{"compound": "F6 In2 Zr1", "space_group": "C2/m", "system": "(010) slab, 3.9 Å film", "method": "BEEF-vdW", "E_vac − E_VBM [eV]": 7.3}